formula	space group	functional	result
cubic C4HfTa3	#221	r²SCAN	field gradient Vzz (Hf) 0.00 ×10²¹ V/m²; field gradient Vzz (Ta) 5.03 ×10²¹ V/m²; field gradient's asymmetry (Ta) 0.00; quadrupole coupling size (Ta) 385 MHz; highest NQR line (Ta) 82.6 MHz
PrCuSb2	P4/nmm	r²SCAN	field gradient Vzz (Cu) -0.06 ×10²¹ V/m²; field gradient's asymmetry (Cu) 0.00; quadrupole coupling size (Cu) 0.338 MHz; highest NQR line (Cu) 0.169 MHz
tetragonal CuMnRhZn	#119	r²SCAN	field gradient Vzz (Mn) -1.59 ×10²¹ V/m²; field gradient's asymmetry (Mn) 0.00; quadrupole coupling size (Mn) 12.7 MHz; highest NQR line (Mn) 3.80 MHz; field gradient Vzz (Rh) 3.18 ×10²¹ V/m²; field gradient's asymmetry (Rh) 0.00
trigonal HfMnSb2	#164	r²SCAN	field gradient Vzz (Hf) -14.1 ×10²¹ V/m²; field gradient's asymmetry (Hf) 0.00; quadrupole coupling size (Hf) 1151 MHz; highest NQR line (Hf) 247 MHz; field gradient Vzz (Mn) -3.03 ×10²¹ V/m²; field gradient's asymmetry (Mn) 0.00